DFT results

Q: What does r2SCAN+rVV10 give for Al,W-codoped polar orthorhombic Hf<sub>0.5</sub>Zr<sub>0.5</sub>O<sub>2</sub> (Pca2₁) with 6.25% Al and 3.12% W on the cation sites (stress-free, one quasi-random Zr15Hf14Al2WO64 cell)?
A: The mean Born effective charge of Al is 3.45 e, the mean Born effective charge of Hf is 5.24 e, the mean Born effective charge of Zr is 5.31 e, the mean Born effective charge of W is 6.75 e and the mean Born effective charge of O is -2.60 e.

Q: What does rev-vdW-DF2 give for SiClCH₂CHCH₂_ad → SiCH₂CHCH₂_ad + Cl_ad on PtSi (011) (Si-terminated, axes b < a < c) (remark: the barrier may be far too high, as the path may not begin at the reactant's lowest pose)?
A: The Si-Cl distance in the transition state (breaking bond) is 2.39 Å, the magnitude of the transition state's imaginary frequency (rigid slab) is 64 cm-1, the net Bader charge on the adsorbate in the transition state is -0.95 e and the zero-point correction to the forward barrier is -0.03 eV.

Q: What does r2SCAN+rVV10 give for a surface Zr atom (bonded to 6 O, and to N of the adsorbate; 1.5 Å below the adsorbate-free surface's top heavy atom) beside the adsorbed product of the step O-Zr(NMe2)3* + H2O → O-Zr(NMe2)2(OH)* + HNMe2 (earlier: Zr(NMe2)4 binds at O-H and loses NMe2 as HNMe2) on surface-hydroxylated m-ZrO<sub>2</sub>(-111) (4.5 OH_br/nm²) (coverage 0.75 per nm²) (remark: the product may have lower forms)?
A: The shortest bond length Zr-O is 2.08 Å, the longest bond length Zr-O is 2.31 Å and the bond length Zr-N (to the adsorbate) is 2.43 Å.

Task: estimate the ωB97M-V//ωB97X-D3(BJ) result for the gas-phase dissociation Mo(O)HCl → MoOCl + H (remark: not checked against measurements).
Answer: bond dissociation energy at 0 K 2.94 eV

Task: estimate the scalar-relativistic r2SCAN result for an isolated pair of neutral Zn and Br atoms (lowest electronic state found, spin-unrestricted).
Answer: net number of unpaired spins (0.25 Å apart) 1, net number of unpaired spins (0.3 Å apart) 1, net number of unpaired spins (0.35 Å apart) 1, net number of unpaired spins (0.4 Å apart) 1, net number of unpaired spins (0.45 Å apart) 3 and net number of unpaired spins (0.5 Å apart) 1

Task: estimate the transition-state theory on r2SCAN+rVV10 result for the reaction [C2H5S]* + Ru(EtCp)2 → EtCp* + [C2H5S]Ru(EtCp) (Ru(EtCp)2 = bis(ethylcyclopentadienyl)ruthenium) at a full inhibitor layer of diethyl disulfide (bound by Et2S2 → 2 C2H5S*; 2.5 per nm²) on bare Ru(0001) slab (1.57 nm² cell, gas at 10 Pa) (remark: not checked against measurements; from a constrained structure, not a true saddle; with estimated vibrations).
Answer: log10 of the prefactor of the reaction from the adsorbed state in s⁻¹ (250 °C) 12.8 and log10 of the rate constant of the reaction from the adsorbed state in s⁻¹ (250 °C) -23.8

Task: estimate the G0W0@r2SCAN + r2SCAN relaxation energies result for Cr on Y's site in YAl3N4 in Cm (an ordered alloy) (remark: less sure for a partly filled d or f shell; a charge may not be stable; an unsure finite-size correction; the carriers may be the host's own; the host's gap may be too narrow; not converged with the cell's size; not checked against measurements).
Answer: transition level above valence band (+3/+2) 0.19 eV

Task: estimate the ωB97M-V//r2SCAN+rVV10 result for Si2H6 adsorbed on SiOCH model surface of methylated a-SiO<sub>2</sub> (2.8 Si-CH<sub>3</sub>/nm², 1.4 OH/nm²) (1.45 nm² cell) (remark: not checked against measurements; one patch of a glass that a learned potential made; the slab may have a lower form).
Answer: molecular adsorption energy (negative if bound) -0.47 eV

Q: What does r²SCAN give for the rhodium interstitial in 4H-silicon carbide in P6<sub>3</sub>mc (net spin 2 μB at charge +1 and 1 μB at charge 0, in a metastable form at charge 0) (remark: the spin is unsure; such energies were too low in their lab check)?
A: The vertical emission energy if radiative (electron capture at charge +1) is 0.41 eV, the vertical photoionization energy (electron release from charge 0) is 2.31 eV, the vertical emission energy if radiative (hole capture at charge 0) is 0.30 eV and the vertical photoionization energy (hole release from charge +1) is 2.20 eV.

Q: What does r2SCAN-D4/SMD//B3LYP-D4 give for the aqueous cleavage of the Ge-Ge bond of Ge(GeH3)F2-GeH3 (a cluster model of germanium) by F⁻ (3 further explicit waters, etchant at 1 mol/L, associative path) (remark: this method missed its lab check)?
A: The Gibbs energy of the reactant complex relative to the separated reactants (25 °C) is 27.5 kJ/mol, the Gibbs energy of the first intermediate relative to the separated reactants (adduct, 25 °C) is 8.4 kJ/mol, the Gibbs energy of the second transition state relative to the separated reactants (Ge-O forms, 25 °C) is 56.2 kJ/mol, the Gibbs energy of the second intermediate relative to the separated reactants (adduct, 25 °C) is 50.5 kJ/mol, the Gibbs energy of the third transition state relative to the separated reactants (Ge-Ge breaks, 25 °C) is 117.2 kJ/mol and the Gibbs energy of the third intermediate relative to the separated reactants (with the bond broken and a new group on the center, 25 °C) is 103.0 kJ/mol.

Task: estimate the transition-state theory on r2SCAN+rVV10 result for aniline adsorbed on Si(100)-(2×1), with one Cl on each dimer atom (1.18 nm² cell, gas at 10 Pa) (remark: not checked against measurements).
Answer: log10 of the equilibrium fractional coverage by the intact molecule, ignoring reactions (250 °C) -9.2

Task: estimate the HSE06-D3(BJ)//r2SCAN+rVV10 result for the etch reaction InF3(s) + 2 Hacac(g) → InF(acac)2(g) + 2 HF(g) of InF<sub>3</sub>(s) in R-3c (remark: only r2SCAN+rVV10 has a lab check's verdict).
Answer: overall reaction energy per atom removed 2.03 eV

Task: estimate the RPBE result for a Si dangling bond (backed by two Si and one O) near the interface of SiO2 on Si(001) (model 3) (0.7 Å into the Si from interface 2, total charge 0, reaction: Si• + H2O → Si-OH + H) (remark: one path at one site in one model; the released atom ends up bonded, not free; an end point may not be fully relaxed; not checked against measurements).
Answer: forward barrier 0.04 eV

Q: What does transition-state theory on rev-vdW-DF2//r2SCAN+rVV10 give for the reaction N-H* + HfCpCl3 → N-Hf(C5H5)Cl2* + HCl (HfCpCl3 = trichloro(cyclopentadienyl)hafnium) on amorphous Si<sub>3</sub>N<sub>4</sub> with surface densities of 4.3 NH<sub>2</sub> and 4.3 NH per nm² (1.16 nm² cell, gas at 10 Pa) (remark: not checked against measurements; its edge-sharing tetrahedra may be unusually reactive; one patch of a glass that a learned potential made; the adsorbed by-product has given its proton to another atom; the slab has a lower form)?
A: The Arrhenius activation energy of desorption of the gaseous product (250 °C) is 0.44 eV and the log10 of the rate constant of desorption of the gaseous product in s⁻¹ (250 °C) is 12.3.

Task: estimate the r2SCAN+rVV10//rev-vdW-DF2 result for the reaction CH3CH(C)NCHCNC(CH2)CH2* + O* → CH3CH(C)NCHCNC(CH)CH2* + OH* on Ni(111) (remark: the same calculation in rev-vdW-DF2 missed its lab check; its magnetic state may differ from rev-vdW-DF2's).
Answer: activation barrier from the separately adsorbed reactants 1.52 eV

Q: What does transition-state theory on r2SCAN+rVV10 give for the reaction Hf(NEtMe)4 → C12H31HfN4* + H* (by C-H scission; Hf(NEtMe)4 = tetrakis(ethylmethylamido)hafnium) at a full inhibitor layer of acetylacetone (enol) (bound by Hacac → C5H7O2* + ½ H2; 2.7 per nm²), less one molecule per cell, on bare Cu(111) slab (1.48 nm² cell, gas at 10 Pa) (remark: not checked against measurements; from a constrained structure, not a true saddle; the inhibitors move aside, over an unknown barrier; with estimated vibrations)?
A: The log10 of the prefactor of the reaction from the adsorbed state in s⁻¹ (250 °C) is 12.4 and the log10 of the rate constant of the reaction from the adsorbed state in s⁻¹ (250 °C) is 3.3.